Calculated properties

[SCAN] CuAlTiSe4 in I-4: average electron effective mass = 1.21 m_e
[DFT (LDA)] tetragonal InFe₆Sb in P4/mmm, #123, under biaxial strain of +3.6% in the (001) plane: volume per atom = 12.7 Å³ per atom
[rev-vdW-DF2] TaF5 in P4/n: average electron effective mass = 2.51 m_e
[DFT (r2SCAN)] trigonal TaHfYO₆ in P-31c, #163: formation energy = -3.63 eV atom⁻¹
[hybrid DFT (HSE06)] hexagonal neptunium trichloride in P6₃/m, #176, +0.5% uniaxial deformation along [0001]: magnetic moment per atom = 1.00 μB per atom
[DFT (r2SCAN)] hexagonal Cu₅Au in P-62m, #189: formation energy = 0.00 eV atom⁻¹
[DFT (PBEsol)] monoclinic AuCuCo₆ in P2/m, #10: density of states N(E) averaged over approximately E_F ± 0.2 eV = 1.052 states/eV per atom, spin polarization near the Fermi level = -69.66 %, highest spin magnetic moment among all atomic sites = 1.650 μ_B
[DFT (r2SCAN)] Ti3MoIr4 in R-3m: density of states N(E) averaged over approximately E_F ± 0.2 eV = 0.694 states/eV per atom
[DFT (r2SCAN)] tetragonal Al₅NbTa₂ in I4/mmm, #139: calculated energy band gap = 0.00 eV
[HSEsol] tetragonal Al₂Ag₂Sr in P4/nmm, #129: calculated energy band gap = 0.00 eV
[revTPSS] monoclinic ordered Y₃Sc₀.₅Ga₀.₅N₄ in P2/m, #10: formation energy = -1.56 eV atom⁻¹
[DFT (LDA)] tetragonal Ga₂ZnV in I-4m2, #119, [001] axis strained by +2.4%, remaining dimensions unchanged: density of states N(E) averaged over approximately E_F ± 0.2 eV = 0.454 states/eV per atom, mean Fermi speed = 3.885 10⁵ m/s, total energy per atom referenced to zero strain = 5.569 meV per atom, longitudinal stress in uniaxial tension (+) or compression (−) = 5.560 GPa